{"compound": "perovskite NiLiH3", "system": "N_H center, substitution level 1/24", "method": "DFT (PBEsol)", "near-Fermi-level density of states (DOS, window half-width ≈ 0.4 eV) [states/eV per atom]": 0.180, "spin polarization around the Fermi energy [%]": -1.28, "M_tot per cell [μB]": 1.673, "maximum atom-resolved spin moment [μB]": 0.583}
{"compound": "Y4AsSe3", "space_group": "Cmmm", "system": "neutral Se_i center, cell size N_atoms = 32", "method": "WC", "near-Fermi-level density of states (DOS, window half-width ≈ 0.4 eV) [states/eV per atom]": 0.373}
{"compound": "InSn", "space_group": "Pmmn", "method": "WC", "near-Fermi-level density of states (DOS, window half-width ≈ 0.4 eV) [states/eV per atom]": 0.476}
{"compound": "AgSr2", "space_group": "C2/m", "system": "K_Sr center (3-fold site), substitution level 1/24", "method": "BEEF-vdW", "near-Fermi-level density of states (DOS, window half-width ≈ 0.4 eV) [states/eV per atom]": 0.829}
{"compound": "TaNb2Rh3", "space_group": "P4/mmm", "system": "V substituting for Ta, 1 in 4", "method": "r2SCAN+rVV10", "near-Fermi-level density of states (DOS, window half-width ≈ 0.4 eV) [states/eV per atom]": 0.796}
{"compound": "Al3In3N4As2", "space_group": "Cm", "method": "DFT (r2SCAN)", "near-Fermi-level density of states (DOS, window half-width ≈ 0.4 eV) [states/eV per atom]": 0.070}
{"compound": "Ti3FeCoZn", "space_group": "I4/mmm", "method": "DFT (PBEsol)", "near-Fermi-level density of states (DOS, window half-width ≈ 0.4 eV) [states/eV per atom]": 0.838, "spin polarization around the Fermi energy [%]": 16.53, "maximum atom-resolved spin moment [μB]": 0.701}
{"compound": "PtTiNb2S8", "space_group": "P3m1", "system": "neutral S interstitial, 36-atom cell", "method": "DFT (r2SCAN)", "near-Fermi-level density of states (DOS, window half-width ≈ 0.4 eV) [states/eV per atom]": 0.360}
{"compound": "ZrCuAl2", "space_group": "P4/mmm", "system": "neutral C interstitial, 32-atom cell", "method": "DFT (r2SCAN)", "near-Fermi-level density of states (DOS, window half-width ≈ 0.4 eV) [states/eV per atom]": 0.338}
{"compound": "Ti2ZrMoSeS7", "space_group": "Cm", "method": "rVV10", "near-Fermi-level density of states (DOS, window half-width ≈ 0.4 eV) [states/eV per atom]": 0.431, "spin polarization around the Fermi energy [%]": 29.22, "maximum atom-resolved spin moment [μB]": 1.050, "alloy formation enthalpy from the C2/m parent compounds Ti2ZrMoSe8 and Ti2ZrMoS8 [meV atom⁻¹]": -1.354}
{"compound": "TiZr4HfN6", "space_group": "P4mm", "system": "C_N center (site 6 of 6), substitution level 1/24", "method": "DFT (r2SCAN)", "near-Fermi-level density of states (DOS, window half-width ≈ 0.4 eV) [states/eV per atom]": 0.341}
{"compound": "BeCu3S4", "space_group": "P-43m", "method": "DFT (r2SCAN)", "near-Fermi-level density of states (DOS, window half-width ≈ 0.4 eV) [states/eV per atom]": 0.588, "alloy formation enthalpy from the F-43m parent compounds BeS and CuS [meV atom⁻¹]": 30.88}
{"compound": "Sb4Se3", "space_group": "C2/m", "system": "P substituting for Se (site 3 of 3), 1 in 18", "method": "HSE06+D3(BJ)", "near-Fermi-level density of states (DOS, window half-width ≈ 0.4 eV) [states/eV per atom]": 0.096}
{"compound": "Ni2Nb5MnTa4", "space_group": "C2/m", "method": "DFT (r2SCAN)", "near-Fermi-level density of states (DOS, window half-width ≈ 0.4 eV) [states/eV per atom]": 0.997, "alloy formation enthalpy from the R-3m parent compounds Ta2Nb3Ni and Ta2Mn3Ni [meV atom⁻¹]": 23.06}
{"compound": "Ta3BaK2O9", "space_group": "P-3m1", "system": "neutral V_K center, cell size N_atoms = 30", "method": "DFT (PBEsol)", "near-Fermi-level density of states (DOS, window half-width ≈ 0.4 eV) [states/eV per atom]": 0.122}
{"compound": "WHfSi2C4", "space_group": "P3m1", "system": "In_Si center (site 1 of 2), substitution level 1/8", "method": "hybrid DFT (HSE06)", "near-Fermi-level density of states (DOS, window half-width ≈ 0.4 eV) [states/eV per atom]": 0.255}
{"compound": "InBa5Si2", "space_group": "Fmmm", "method": "r2SCAN+SOC", "near-Fermi-level density of states (DOS, window half-width ≈ 0.4 eV) [states/eV per atom]": 0.812}
{"compound": "Cu2AgAlNi12", "space_group": "P-1", "method": "hybrid DFT (HSE06)", "near-Fermi-level density of states (DOS, window half-width ≈ 0.4 eV) [states/eV per atom]": 0.296, "spin polarization around the Fermi energy [%]": -28.04, "maximum atom-resolved spin moment [μB]": 0.974}
{"compound": "Al7Au2Y3", "space_group": "R-3m", "method": "HSE03", "near-Fermi-level density of states (DOS, window half-width ≈ 0.4 eV) [states/eV per atom]": 0.316}
{"compound": "NbHf4N5", "space_group": "I4/m", "system": "neutral V_Hf center, cell size N_atoms = 30", "method": "DFT (r2SCAN)", "near-Fermi-level density of states (DOS, window half-width ≈ 0.4 eV) [states/eV per atom]": 0.257}
{"compound": "Sn3AuPt4Ca2", "space_group": "C222", "system": "Cd_Sn center (5-fold site), substitution level 1/9", "method": "DFT (r2SCAN)", "near-Fermi-level density of states (DOS, window half-width ≈ 0.4 eV) [states/eV per atom]": 0.391}
{"compound": "ordered Ag3In0.5Al0.5", "space_group": "P4/mmm", "system": "neutral V_Ag center (next to 8 Ag and 4 Al), cell size N_atoms = 32", "method": "DFT (r2SCAN)", "near-Fermi-level density of states (DOS, window half-width ≈ 0.4 eV) [states/eV per atom]": 0.312}
{"compound": "PbGa3Zn6Sr3Ge2", "space_group": "Fmm2", "method": "DFT-LDA", "near-Fermi-level density of states (DOS, window half-width ≈ 0.4 eV) [states/eV per atom]": 0.261}
{"compound": "Hf3AuN", "space_group": "Pm-3m", "system": "neutral Au vacancy, 40-atom cell", "method": "DFT (r2SCAN)", "near-Fermi-level density of states (DOS, window half-width ≈ 0.4 eV) [states/eV per atom]": 0.508}
{"compound": "In8Sr", "space_group": "I4/mmm", "method": "LDA (VWN)", "near-Fermi-level density of states (DOS, window half-width ≈ 0.4 eV) [states/eV per atom]": 0.449}
{"compound": "dichromium carbide", "space_group": "I4/mcm", "method": "WC", "near-Fermi-level density of states (DOS, window half-width ≈ 0.4 eV) [states/eV per atom]": 0.885}
{"compound": "SnTi4SiN2", "space_group": "P-6m2", "system": "neutral Si_Sn center, cell size N_atoms = 32", "method": "optPBE-vdW", "near-Fermi-level density of states (DOS, window half-width ≈ 0.4 eV) [states/eV per atom]": 0.577}
{"compound": "Rh6CaGe3Sb", "space_group": "P-6m2", "system": "Si_Ge center, substitution level 1/9", "method": "BEEF-vdW", "near-Fermi-level density of states (DOS, window half-width ≈ 0.4 eV) [states/eV per atom]": 0.399}
{"compound": "Pt6CrHf", "space_group": "P4/mmm", "system": "Nb_Hf center, substitution level 1/4", "method": "MS-PBEl", "near-Fermi-level density of states (DOS, window half-width ≈ 0.4 eV) [states/eV per atom]": 0.752, "spin polarization around the Fermi energy [%]": 47.48, "M_tot per cell [μB]": 12.89, "maximum atom-resolved spin moment [μB]": 3.267}
{"compound": "WSi2C3", "space_group": "P3m1", "system": "Sn_C center (next to 1 Si and 3 W), doped with 8.33% tin", "method": "DFT (PBEsol)", "remark": "doubtful: the cells may differ in a second way, such as a distortion that only some of them made, so their differences needn't come from the stated change", "near-Fermi-level density of states (DOS, window half-width ≈ 0.4 eV) [states/eV per atom]": 0.278}
{"compound": "Ga3S4", "space_group": "I41/amd", "system": "neutral Ga vacancy (4-fold site), 28-atom cell", "method": "BEEF-vdW", "near-Fermi-level density of states (DOS, window half-width ≈ 0.4 eV) [states/eV per atom]": 0.137}
{"compound": "Sr2NiCuAs2", "space_group": "P-6m2", "system": "neutral Cu-on-As antisite (next to 3 Cu), 24-atom cell", "method": "HISS", "remark": "doubtful", "near-Fermi-level density of states (DOS, window half-width ≈ 0.4 eV) [states/eV per atom]": 0.192}